compound	space group	system	theory	remark	result
β-Si3N4(0001) with 6.0 OH and 6.0 NH per nm²	-	reaction O-H* + RuCpEt(CO)2 → O-Ru(C5H5)(CO)2* + C2H6 (RuCpEt(CO)2 = dicarbonyl(cyclopentadienyl)(ethyl)ruthenium), 1.50 nm² cell, gas at 10 Pa	transition-state theory on ωB97M-V//r²SCAN+rVV10	r2SCAN+rVV10 missed its lab check on sticking probabilities; the slab has a lower form	Arrhenius activation energy at 250 °C, relative to the adsorbed state 1.26 eV; decadic logarithm of the rate coefficient in s⁻¹ for reaction out of the adsorbed state at 250 °C 0.3; log10(k_rev/s⁻¹) at 250 °C -5.2; decadic logarithm of the reaction probability per incident molecule at 250 °C -11.1
α-quartz SiO2	-	aluminum substituting for silicon complexed with carbon substituting for silicon (Al_Si–C_Si), charge -1, atom: C with 4 O at 1.32 to 1.43 Å, part of the defect	HSE06 ΔSCF on r²SCAN geometries	such values missed their lab check	C 1s XPS chemical shift vs. C on the Si site (q = 0) -1.45 eV
bare W(110)	-	surface W atom (bonded to H and 10 W, and to C and Al of the adsorbate; 0.1 Å above the adsorbate-free surface's top heavy atom) beside reacted AlMe3 (split into CH3Al (on W) and 2 × CH3 (on W)), coverage 0.88 per nm²	r²SCAN ΔSCF on r²SCAN+rVV10 geometries	its lab check passed, but had no case like this; other products may be lower	W 4f7/2 BE (vs. E_F, one-point calibration to experiment) 31.34 eV; E_B(W 4f7/2) − E_B(substrate W 4f7/2) -0.06 eV; W 4f7/2 BE shift from the substrate line (initial-state part only) 0.12 eV; final-state relaxation term in BE(W 4f7/2) − BE(substrate W 4f7/2) -0.18 eV
gaseous Ru(OH)2	-	name: dihydroxoruthenium	binary-encounter-Bethe (BEB) theory on Hartree-Fock orbitals with an ωB97M-V threshold	not checked against measurements; Hartree-Fock's electronic state may differ from DFT's	total electron-impact ionization cross section at 70 eV 8.28 Å²; total electron-impact ionization cross section at 100 eV 8.42 Å²; total electron-impact ionization cross section at 200 eV 7.20 Å²; total electron-impact ionization cross section at 500 eV 4.50 Å²; total electron-impact ionization cross section at 1000 eV 2.80 Å²
bare Cu(111) surface	-	reaction Hf(MeCp)2Me(OMe) → Hf(MeCp)2(OMe)* + Me* (Hf(MeCp)2Me(OMe) = methoxo(methyl)bis(methylcyclopentadienyl)hafnium) at a full inhibitor layer of aniline (bound by aniline → C6H6N* + ½ H2; 5.4 per nm²), less one molecule per cell,, 1.48 nm² cell, gas at 10 Pa	transition-state theory on optB88-vdW//r²SCAN+rVV10	not checked against measurements; a lower path may exist; a surface atom is drawn up, over an unknown barrier; from a constrained structure, not a true saddle; with estimated vibrations	decadic logarithm of the rate coefficient in s⁻¹ for reaction out of the adsorbed state at 250 °C -9.5
OH-terminated amorphous HfO2 (6.7 OH nm⁻²)	-	reaction [C4H4N]* + HfCl4 → Cl* + [C4H4N]HfCl3 at a full inhibitor layer of pyrrole (bound by pyrrole + OH* → C4H4N* + H2O; 3.3 per nm²), 1.19 nm² cell, gas at 10 Pa	transition-state theory on r²SCAN+rVV10	not checked against measurements; from a constrained structure, not a true saddle; in the adsorbed product the ligand only bridges to the surface; one patch of a glass that a learned potential made; other bonds change too; the products lie above the transition state; with estimated vibrations	log10 of the net rate per site in s⁻¹ at 150 °C, ignoring competing reactions 3.8; log10 of the net rate per site in s⁻¹ at 250 °C, ignoring competing reactions 3.0; log10 of the net rate per site in s⁻¹ at 350 °C, ignoring competing reactions 2.3
amorphous InGaZnO4 of low density (5.24 g/cm³)	-	Zn atom (bonded to 4 O; 3.61 Å from the defect) at interstitial H (charge +1; as a hydroxyl; nearest metals Zn at 2.4 Å, In at 2.6 Å, In at 2.9 Å, In at 3.1 Å and Ga at 3.2 Å)	DFT (r2SCAN)	such values missed their lab check; a learned potential made the glass	⁶⁷Zn quadrupole coupling constant (C_Q) -12.0 MHz; quadrupole asymmetry parameter η 0.83
MoSi2	I4/mmm	C11b structure, under a constant hydrostatic tension of 2 GPa, in tension along [001], other stresses relaxed, stress and strain counted from the hydrostatic state	DFT (r2SCAN)	not checked against measurements; approximate; only a few wavevectors were tested	σ_true at first loss of stability (by phonon softening) 30.5 GPa; tensile ε_eng at instability onset 9.8 %
gas-phase reaction WBr5 + NH3 → WBr4(NH2) + HBr	-	-	r²SCAN-D4//PBE0-D3(BJ)	not checked against measurements; spin-orbit coupling is treated only roughly	298 K reaction enthalpy -7.3 kJ/mol
amorphous indium-zinc oxide (2:1 In:Zn)	-	O atom (bonded to 3 In and 1 Zn; 2.79 Å from the defect) at interstitial H (charge +1; as a hydroxyl; nearest metals In at 2.6 Å, Zn at 2.6 Å, In at 2.7 Å, In at 3.1 Å and In at 3.2 Å)	DFT (r2SCAN)	not checked against measurements; a learned potential made the glass; includes a lasting rearrangement of the glass; without the cell's charged background, about 0.2 eV higher per unit of positive charge; with the core hole its sign may differ	initial-state O 1s core-level shift (CLS) from the mean O binding energy in the defect-free film 0.19 eV; O 1s binding energy shift in the initial-state approximation, relative to the same atom without the defect -0.06 eV
amorphous multicomponent oxide with In, Ga and Zn cations in a mole ratio of 3:1:1	-	Ga atom (bonded to 4 O; 3.09 Å from the defect) at an O vacancy (charge +2; the missing O was bonded to 2 In and 2 Zn; nearest metals Zn at 2.2 Å, Zn at 2.7 Å, In at 2.9 Å, Ga at 3.1 Å and Ga at 3.1 Å)	DFT (r2SCAN)	not checked against measurements; a learned potential made the glass; without the cell's charged background, about 0.2 eV higher per unit of positive charge; with the core hole its sign may differ	initial-state Ga 1s core-level shift (CLS) from the mean Ga binding energy in the defect-free film 0.07 eV; Ga 1s binding energy shift in the initial-state approximation, relative to the same atom without the defect -0.06 eV
fluorinated wurtzite-type ZnO(0001) terminated by 5.6 bridge-bonded F per nm², following 1:2 O-to-F exchange of 3.7 O per nm²	-	1.08 nm² cell	r²SCAN+rVV10	the polar slab has an unscreened field	vacuum level shift relative to the unmodified surface, referenced to the electrostatic potential deep in the slab 0.65 eV
interstitial O in amorphous In-Ga-Zn oxide (In:Ga:Zn = 5:1:3)	-	at a site where it rests at charge 0 as a peroxide ion, with O bonded to Ga at 1.87 Å, In at 2.20 Å, and O bonded to Zn at 1.98 Å, Zn at 2.07 Å	DD-PBE0	a learned potential made the glass; not checked against measurements, and a related check on crystals missed; one site in one model	(0/2-) thermodynamic transition level below the conduction band edge 0.84 eV; (0/2-) thermodynamic transition level above the valence band edge 2.04 eV
(301)[010] symmetric tilt grain boundary in θ-CuAl2	-	-	DFT (r2SCAN)	may include another fault beside the boundary	shortest Al-Al contact 2.63 Å; min. Al-Cu interatomic distance, d_min 2.41 Å; shortest Cu-Cu contact 2.37 Å
free-standing 2H-MoTe2 monolayer with an N interstitial inside the layer	-	-	hybrid DFT (HSE06)	the same atoms are lower as another defect; not checked against measurements	binding energy of the free neutral atom to the sheet (positive if bound) 2.48 eV
reaction HI* → H* + I* on Al/Ni-terminated NiAl(110) precovered with 4.3 I per nm²	-	0.94 nm² cell	rev-vdW-DF2	not checked against measurements	ΔE of reaction with adsorbates at infinite separation -1.09 eV
HOCl oxidation of the Si–H bond of the Si model cluster Si(SiH3)3–H in water	-	3 further explicit waters, etchant at 1 mol/L, one-step oxidation	ωB97M-V/SMD//B3LYP-D4	this method missed its lab check; B3LYP-D4 and ωB97M-V disagree, so the saddle may be misplaced	maximum Gibbs energy rise from the reactants or any minimum to a later transition state at 25 °C 146.9 kJ/mol; log10 of the Eyring rate constant per bond (s⁻¹) at 25 °C and 1 M etchant -12.9; common logarithm of the per-bond second-order rate constant k_2 in L mol⁻¹ s⁻¹ (Eyring theory, 25 °C, infinite dilution) -12.9
MoBr3* on Si-terminated Mo3Si(110)	-	-	detailed balance with unit sticking on r²SCAN+rVV10//rev-vdW-DF2	the same calculation in rev-vdW-DF2 missed its lab check on binding energies	log10(k_des/s⁻¹) at 200 °C -26.5; log10(k_des/s⁻¹) at 300 °C -18.7; log10(k_des/s⁻¹) at 400 °C -13.2
Al3Sc	Pm-3m	Ru on Al's site at the antiphase boundary on (111), with a shift of 1/2[1-10], relative to its site in the bulk	PBEsol on rescaled r²SCAN geometries (VASP)	not checked against measurements	relative energy of the site adjacent to 8 Al and 4 Sc atoms at a distance of 1.1 Å from the middle of the fault 0.097 eV; relative energy of the site adjacent to 9 Al and 3 Sc atoms at a distance of 1.1 Å from the middle of the fault -0.256 eV
amorphous multicomponent oxide with In, Ga and Zn cations in a mole ratio of 3:1:2	-	In atom (with a share of the trapped electrons; neighbours O at 2.12, 2.16, 2.25, 2.25 and 2.26 Å; nearest metal In at 2.82 Å; 2.38 Å from the defect) at an O vacancy holding one H (charge -1; as H on metal; the missing O was bonded to 3 In and 1 Zn; nearest metals Zn at 1.7 Å, In at 2.1 Å, In at 2.4 Å, In at 2.5 Å and In at 3.5 Å)	HSE06 ΔSCF on r²SCAN geometries	not checked against measurements; a learned potential made the glass; it may ionize in a larger cell; metals trap two of the electrons, and in HSE06 such forms are almost never as stable as charge +1; without the cell's charged background, about 0.2 eV higher per unit of positive charge	core-electron binding energy shift ΔCEBE of In 3d from the In mean in the defect-free film -0.76 eV
bare Mo(110) surface	-	reaction MoCp2H2 → MoH(C5H5)2* + H* (MoCp2H2 = bis(cyclopentadienyl)dihydridomolybdenum) at a full inhibitor layer of bis(dimethylamino)dimethylsilane (bound by SiMe2(NMe2)2 → SiC6H17N2* + ½ H2; 2.0 per nm²), 1.54 nm² cell	optB88-vdW//r²SCAN+rVV10	not checked against measurements; from a constrained structure, not a true saddle; the inhibitors move aside, over an unknown barrier; the top may be a constrained point on the way into the layer	transition-state energy relative to the separated reactants 0.80 eV; ΔE_TS, inhibited minus uninhibited surface, each at its best site 3.55 eV
amorphous multicomponent oxide with In, Ga and Zn cations in a mole ratio of 2:2:1	-	O atom (bonded to 1 In and 2 Ga; 3.76 Å from the defect) at interstitial H (charge -1; as a hydroxyl; nearest metals Ga at 2.7 Å, In at 2.7 Å, In at 2.8 Å, In at 2.9 Å and In at 3.1 Å)	LAK on r²SCAN geometries	such values missed their lab check; a learned potential made the glass; metals trap two of the electrons, and in HSE06 such forms are almost never as stable as charge +1	¹⁷O quadrupole coupling constant (C_Q) 4.30 MHz
gas-phase reaction SnMe3(NHtBu) → SnMe3 + NHtBu	-	-	CCSD(T)//PBE0-D3(BJ)	not checked against measurements	ΔH_diss(298 K) of the bond 305.4 kJ/mol
α-TeO2	P41212, no. 92	hydrogen substituting for oxygen (H_O)	DFT (r2SCAN)	-	nearest-neighbour H–Te distance, charge state +1 1.69 Å; off-center displacement of H (charge state +1) 0.38 Å; nearest-neighbour H–Te distance, charge state -1 1.71 Å; off-center displacement of H (charge state -1) 1.00 Å
amorphous GeS2 network	-	reaction Ge-S + HF → Ge-F + H-S of one molecule with one Ge-S bond, at one 2.23 Å bond picked as typical, with the attacked Ge bonded to 4 S, and the leaving S to 2 Ge at an angle of 109° to the bond	transition-state theory on r²SCAN+rVV10	not checked against measurements; a learned potential made the glass; no tunnelling or back reaction	log10 of the attempt frequency in s⁻¹ at 900 °C, including the zero-point energy factor 12.9
Si dangling bond (backed by two Si and one O) with added F near the interface of HfO2/SiO2 on Si(001)	-	0.5 Å into the Si from interface 4, the lower (001) face of Si against SiO2	hybrid DFT (HSE06)	one site in one model; shallow levels aren't counted; a lower structure may be missing	charge state stable for all Fermi levels in the Si band gap 0.00 e
aqueous cleavage of the Si-Sb bond of SiH2(OH)-SbH2 (a cluster model of antimony-doped silicon) by HF	-	3 further explicit waters, etchant at 1 mol/L, associative path	ωB97M-V/C-PCM//B3LYP-D4	this method missed its lab check; in ωB97M-V/SMD it lies below a neighboring minimum, so is no barrier from that side	free energy of the second transition state (Si–Sb bond breaking) relative to the isolated reactants at 25 °C 43.4 kJ/mol; G(TS3, H transfer) − G(isolated reactants) at 25 °C 25.7 kJ/mol
amorphous In-Zn oxide (In:Zn = 1:3)	-	O atom (bonded to 2 In and 2 Zn; 3.35 Å from the defect) at interstitial H (charge -1; as a hydroxyl; nearest metals Zn at 2.4 Å, In at 2.5 Å, Zn at 2.6 Å, In at 2.6 Å and Zn at 2.8 Å)	HSE06 on r²SCAN geometries	such values missed their lab check; a learned potential made the glass; metals trap two of the electrons, and in HSE06 such forms are almost never as stable as charge +1; includes a lasting rearrangement of the glass	¹⁷O quadrupole coupling constant (C_Q) 1.88 MHz
diamond cubic Si	-	substitutional selenium dopant complexed with the hydrogen interstitial (Se_Si–H_i), net spin 0 μB at charge +1 and 1 μB at charge 0	HISS	depends on the cell's size; such values missed their lab check	emission FWHM at 0 K for hole capture in charge state 0 0.07 eV
fluorinated (0001)-oriented alpha-phase Al2O3, fluorine areal density 10.2×10¹⁴ cm⁻²	-	ligand transfer F* + Al(CH3)3 → CH3* + AlF(CH3)2, which hands CH3 to a top Al atom (originally bonded to 2 O and 2 F), 1.37 nm² cell	rev-vdW-DF2//r²SCAN+rVV10	r2SCAN+rVV10 missed its lab check on barriers; a higher saddle may lie on the way; the saddle may be that of another motion; the starting site has a lower form	activation energy E_a, referenced to the adsorbed state 0.11 eV; transition-state energy relative to the separated reactants -1.13 eV; activation energy of the reverse reaction, measured from the adsorbed products 0.27 eV; overall barrier height with desorption, max(E_j − E_i) for state j after state i 0.92 eV
SiH2 on a (2×2)-O overlayer at hcp hollows on Ru(0001), θ_O = 1/4 ML	-	coverage 0.99 per nm², intact	r²SCAN+rVV10	not checked against measurements; a bond of the surface opens	adsorbate binding energy E_b (more negative = stronger binding) -4.62 eV
grain-boundary diffusion of H along the Σ11 (113)[1-10] symmetric tilt boundary of fcc Rh	-	-	DFT-PBEsol	the same calculation in r2SCAN missed its lab check	barrier to interstitial diffusion of H along [1-10] 0.41 eV; barrier to interstitial diffusion of H along [33-2] 0.52 eV